First-principles data

MgCd$_{5}$S$_{6}$ [Cm] / PBEsol / calculated smallest direct gap 1.340 eV
In$_{2}$AlGaSe$_{4}$ [P1], under biaxial strain of +1.6% in the (001) plane, other dimensions fixed / r2SCAN (remark: without LO-TO splitting) / highest zone-center phonon 376 cm-1
PdCu2In [P4/mmm] / vdW-DF3-opt1 / volume 14.4 Å³/atom
WAg$_{2}$ [Immm] / rev-vdW-DF2 / density of states within about 0.2 eV of the Fermi level 1.228 states/eV per atom / mean Fermi velocity 2.866 10⁵ m/s